At the r²SCAN level, an O atom (of a hydroxyl; neighbours Zn at 2.01 Å (which has 4 O), Ga at 2.09 Å (5 O), In at 2.25 Å (6 O); H at 0.990 Å; 0.99 Å from the defect) at interstitial H (charge -1; as a hydroxyl; nearest metals Zn at 2.4 Å, Ga at 2.4 Å, Ga at 2.5 Å, Ga at 2.6 Å and In at 2.7 Å) in a-InGaZnO4 at a low density of 5.53 g/cm³ (remark: such values missed their lab check; a learned potential made the glass; metals trap two of the electrons, and in HSE06 such forms are almost never as stable as charge +1; includes a lasting rearrangement of the glass) shows a ¹⁷O quadrupolar coupling constant C_Q of -3.92 MHz and an asymmetry parameter η of the electric field gradient tensor of 0.35.